BaP3Zn3 [Pm-3n, cubic], neutral P_Zn, supercell of 28 atoms
functional: r2SCAN+SOC
electronic density of states near the Fermi level (within about 0.4 eV): 0.118 states/eV per atom

MgLaIr2Ge2 [P-3m1]
functional: PET-MAD-S 1.6 (machine-learned potential)
compression modulus: 108 GPa

GePd2 [I4/mmm, tetragonal]
functional: PBEsol+DMFT
largest paramagnetic-state d-shell local moment at long times: 0.000 μ_B
highest instantaneous on-site magnetic moment of the d electrons: 0.754 μ_B

GaSn2Sb [I-42d], (110) surface, 6.7 Å film
functional: HSEsol
calculated bandgap energy: 0.00 eV

Pt6AgSn [P4/mmm], Li substituting for Ag, 1 in 4
functional: r2SCAN+SOC
electronic density of states near the Fermi level (within about 0.4 eV): 0.774 states/eV per atom

IrO4Y [P21/c, monoclinic]
functional: PBEsol
frequency of the lowest Γ-point optical mode (negative values denote imaginary frequencies): 67.46 cm^-1

ordered WSe0.5Te1.5 [P21/m, monoclinic]
functional: vdW-DF2
E_f: 0.04 eV/atom

monoclinic barium carbonate, neutral Cu_i, supercell size: 40 atoms, reference: pure elements
functional: PBEsol
formation enthalpy: 4.32 eV

Bi2NiO6 [P42/mnm, tetragonal]
functional: HSE06
remark: doubtful
largest local spin magnetic moment μ_spin: 1.625 μ_B

BaNi2Ga2 [I4/mmm], neutral B interstitial, 25-atom cell
functional: HISS
electronic density of states near the Fermi level (within about 0.4 eV): 0.437 states/eV per atom

Mg3ZnSn2O8 [Imm2], neutral Zn-on-Mg antisite (4-fold site), 28-atom cell, from the pure elements
functional: PBEsol
formation enthalpy: 2.54 eV

HfScZr6 [Amm2, orthorhombic], neutral Zr_Sc, supercell of 32 atoms
functional: r2SCAN+SOC
electronic density of states near the Fermi level (within about 0.4 eV): 0.879 states/eV per atom

HfNb2C3 [P-3m1], (10-10) surface, 5.5 Å film
functional: MACE-MPA-0 (machine-learned potential)
γ_surf: 3.15 J m-2

KLi2ScSb2 [C2/m]
functional: r²SCAN
remark: doubtful
effective mass of electrons: 0.91 m_e

Ag2GeHgSeTe3 (010) [Cm, monoclinic], thickness t = 4.4 Å
functional: PBEsol
ionisation energy: 5.49 eV

ScAuAg [I4mm], (110) surface, 7.4 Å film
functional: TM
electronic density of states near the Fermi level (within about 0.2 eV): 0.730 states/eV per atom

LiIrPb2O6 [R3], Bi substituting for Pb (site 2 of 2), 1 in 8
functional: AM05
remark: doubtful: it includes the strain energy of another functional's geometry
energy of substitution: -0.43 eV

Cr3V [P4/mmm, tetragonal], Mn_V, 1 of 8 replaced
functional: r²SCAN
lattice parameter along the a axis: 4.038 Å
c-axis lattice parameter: 2.855 Å
average of the 8 shortest interatomic distances from the doping site: 2.448 Å
change in average atomic volume: -0.581 %

Ba2SrCl6 [P-62m], S substituting for Cl (12-fold site), 5.56% S
functional: PBEsol
calculated largest gap near E_F: 2.858 eV
calculated gap between the highest occupied and lowest unoccupied levels: 0.263 eV

Al2Ba3Sn3 [P21/m, monoclinic], neutral V_Ba (12-fold site), supercell size: 32 atoms, reference: pure elements
functional: N12
remark: doubtful: it includes the strain energy of another functional's geometry
formation enthalpy: 2.43 eV

MgSn4Te5 [R-3m], (11-20) surface, 8.8 Å film
functional: SCAN+rVV10
calculated minimum direct band gap: 1.128 eV

N5Sc4Zr (010) [Immm, orthorhombic], thickness t = 8.9 Å
functional: r²SCAN
electronic density of states near the Fermi level (within about 0.2 eV): 0.149 states/eV per atom

HfPdGe [P31m], Sb substituting for Ge (next to 6 Hf and 3 Pd), 1 in 9
functional: optPBE-vdW
remark: doubtful: it includes the strain energy of another functional's geometry
energy of substitution: 0.87 eV

TaW3 [P4/mmm, tetragonal]
functional: rev-vdW-DF2
electronic density of states near the Fermi level (within about 0.4 eV): 0.405 states/eV per atom